DFT results

With CCSD(T)//ωB97X-D3(BJ), we obtain for gaseous CFClI2 (name: chlorofluorodiiodomethane) a vertical IP of 9.52 eV.

Calculations on gaseous TiCl(OMe)3 (name: chlorotrimethoxotitanium) with r2SCAN-D4//ωB97X-D3(BJ) (remark: not checked against measurements) yield a vertical IP of 9.46 eV, an adiabatic ionization energy (AIE) of 9.11 eV, an adiabatic electron affinity (AEA) of 0.56 eV and an anion vertical detachment energy of 1.21 eV.

With B2GP-PLYP-D3(BJ)//ωB97X-D3(BJ), we obtain for gaseous ScH(vinyl)2 (name: hydridodivinylscandium) (remark: not checked against measurements) a vertical IP of 9.21 eV, an AIE (cation rearranges) of 5.89 eV, an EA_v of 0.12 eV, an AEA (anion rearranges) of 0.37 eV and a vertical detachment energy (VDE) of the structurally rearranged anion of 0.71 eV.

Calculations on gaseous AlH2(OH2) (name: aquadihydridoaluminium) with ωB97M-V//ωB97X-D3(BJ) (remark: not checked against measurements) yield a vertical IP of 6.58 eV, an adiabatic ionization energy (AIE) of 5.45 eV, an electron affinity (adiabatic, anion in loosely held pieces) of 1.01 eV and a negative-ion vertical detachment energy (ion made up of loosely held fragments) of 1.92 eV.

Calculations on gaseous Hf(NCO)3 (name: tris(isocyanato)hafnium) with B2GP-PLYP-D3(BJ)//ωB97X-D3(BJ) (remark: not checked against measurements) yield a vertical IP of 7.57 eV, an adiabatic ionization energy (AIE) of 7.17 eV, an EA_v of 1.40 eV, an adiabatic electron affinity (AEA) of 1.45 eV and an anion vertical detachment energy of 1.63 eV.

Calculations on gaseous NH2Cl (name: chloroamine) with B2GP-PLYP-D3(BJ)//ωB97X-D3(BJ) yield a vertical IP of 10.32 eV.

Calculations on gaseous CaF (name: calcium monofluoride) with PBE0-D3(BJ)//ωB97X-D3(BJ) (remark: not checked against measurements) yield a vertical IP of 5.92 eV, an adiabatic ionization energy (AIE) of 5.84 eV, an EA_v of 0.92 eV, an adiabatic electron affinity (AEA) of 0.93 eV and an anion vertical detachment energy of 0.97 eV.

Calculations on gaseous Ru(CO)2(CNMe) (name: dicarbonyl(methyl isocyanide)ruthenium) with r2SCAN-D4//ωB97X-D3(BJ) (remark: not checked against measurements) yield a vertical IP of 6.66 eV, an adiabatic ionization energy (AIE) of 6.63 eV, an EA_v of 0.92 eV, an adiabatic electron affinity (AEA) of 1.55 eV and an anion vertical detachment energy of 1.98 eV.